First-principles data

Q: What does r²SCAN give for CaBaSi (space group Pnma)?
A: The lattice constant a is 8.572 Å, the lattice constant b is 5.078 Å, the lattice constant c is 9.116 Å, the density is 3.440 g/cm³, the mean distance to the nearest neighbour is 3.191 Å and the shortest distance between two atoms is 3.092 Å.

Task: estimate the r²SCAN+D3(BJ) result for a sheet of ZrSe$_3$ (space group P2$_1$/m) (1L).
Answer: ionization energy 5.62 eV

Task: estimate the MACE-MPA-0 (machine-learned potential) result for YSiO (space group R-3m).
Answer: lowest optical phonon at the zone centre (negative if imaginary) 102.7 cm⁻¹

Task: estimate the HSE03 result for a sheet of AgC2S2O6F6 (space group P-1) (1 layer).
Answer: calculated band gap 0.00 eV

In the lab, LaAsO4 (P21/c) shows a formation enthalpy of -1556.9 kJ/mol, or -2.6894 eV/atom (298 K).
Task: estimate the HSE result for monazite-type LaAsO$_4$.
Answer: formation energy -2.50 eV per atom

Q: What does r²SCAN give for the (0 0 1) facet of Mo$_8$NbTa$_2$ (space group C2/m) (13.7 Å thick layer)?
A: The work function is 3.71 eV.

Task: estimate the GGA-PBEsol result for the (11$\bar{2}$0) facet of LaSrTeSe (space group R3m) (8.8 Å thick layer).
Answer: surface energy 0.79 J/m²

Task: estimate the GGA-PBEsol result for the (1 0 0) facet of SnGa$_2$AuSr (space group Imm2) (4.4 Å thick layer) (remark: doubtful).
Answer: density of states within about 0.2 eV of the Fermi level 0.474 states/eV per atom